Simulation summary

DFT (r2SCAN) gives phosphorus substituting for oxygen in c-indium(III) oxide (charge +3, P relaxed off the site, like an interstitial beside a vacancy) an on-site force constant of P (softest direction) of 16.3 eV/Å², an on-site force constant of P (intermediate direction) of 25.3 eV/Å² and an on-site force constant of P (stiffest direction) of 32.5 eV/Å².

hybrid DFT (HSE06) predicts that phosphorus substituting for selenium in zinc-blende ZnSe (charge -1) has an on-site force constant of P (in any direction) of 12.6 eV/Å².